First-principles data

NaCl-type LiH, (001)-oriented surface, thickness t = 4.0 Å
functional: GGA-PBE
surface energy σ: 0.32 J/m2